formula & system & functional & remark & ΔE$_B$(In 3d) with respect to the pristine-film In average [eV] \\
\hline
a-InGaZnO$_4$ at a low density of 5.53 g/cm³ & In atom (with a share of the trapped electrons; neighbours O at 2.17, 2.20, 2.25, 2.31 and 2.39 Å; nearest metal In at 3.14 Å; 1.89 Å from the defect) at an O vacancy (charge 0; the missing O was bonded to 2 In and 1 Zn; nearest metals In at 1.6 Å, In at 1.9 Å, Zn at 3.4 Å, Zn at 3.4 Å and Zn at 3.5 Å) & r²SCAN ΔSCF & not checked against measurements; a learned potential made the glass & -0.02 \\